First-principles data

| Crystal | Symmetry | Case | experiment | Theory | Remark | Result |
|---|---|---|---|---|---|---|
| BaRu4B4 | P42/n | - | - | r2SCAN meta-GGA | - | mean atomic volume 13.1 Å³/atom |
| ScLiCs₂Cl₆ | P3̄m1, #164 | - | - | HSE06 hybrid DFT | - | calculated band-gap energy 5.47 eV |
| Li2CdGeS4 | Pmn21 | - | optical gap = 3.15 eV (powder, direct, diffuse reflectance) | r2SCAN meta-GGA | - | calculated minimum direct band gap 2.83 eV |
| Al₆Th₂Tb | P6/mmm, #191 | compare: mixture | - | BEEF-vdW against the same mixture | - | formation energy from competing phases (BEEF-vdW) 16 meV/atom |
| SrCaTi2O6 | Pmn21 | - | - | HSE06 hybrid DFT | - | calculated minimum direct band gap 3.83 eV |
| ScAgS₂ | Cm, #8 | - | - | r2SCAN meta-GGA | - | total magnetic moment per atom 0.00 μB/atom |
| alkoxysilane Me(MeO)SiH2 at 200 °C | - | - | - | B3LYP-D3(BJ) | - | TS energy on the oxide surface 0.83 eV; reaction energy (oxide surface) -0.24 eV |
| YAg (B2) at Ag richness 1 | - | - | - | Quantum ESPRESSO (PBE, unrelaxed) | - | ⟨γ⟩ 1.05 J/m2; area fraction of {100} facets 16.3 %; fraction of the surface made up of the dominant crystal faces 71.2 % |
| InCrO4Cl | P4/n | - | - | HSE06 hybrid DFT | - | calculated minimum direct band gap 3.80 eV |
| Cu₂Pd₂CsAs₂ | P6₃/mmc, #194 | - | - | r2SCAN meta-GGA | - | mean atomic volume 20.7 Å³/atom |
| (0 0 1)-oriented BeMgC surface | P4/nmm, #129 | - | - | r2SCAN meta-GGA | - | surface formation energy 0.98 J/m2 |
| Ge in Si(001) at −4% strain under Sb at Δμ = −0.08 eV | - | - | - | Our DFT code (r2SCAN) | - | surface energy (E_surf) 0.446 J/m2; clearing threshold in Δμ -0.942 eV; distance to the nearest boundary in the phase diagram 0.86 eV; energy of segregation -0.0548 eV |
| Ni₂SrBaO₆ | P6̄m2, #187 | - | - | r2SCAN+U | - | mass per unit volume 5.78 g/cc; energy above the convex hull of competing phases 14 meV/atom |
| CsLiS | P4/nmm | - | - | HSE06 hybrid DFT | - | calculated minimum direct band gap 3.46 eV |
| GaSb, doped with 10^18.1 cm⁻³ Si, grown at 520 °C with anion share 0 | - | - | - | Our DFT code (r2SCAN) | in holes, at the solubility limit | common logarithm of the doping limit per cubic centimetre 20.34 |
| (0001)-oriented Sn₂Au₇Ba₂Cs₂ surface | R3̄m, #166 | - | - | DFT (PBE) | - | electron work function 1.86 eV |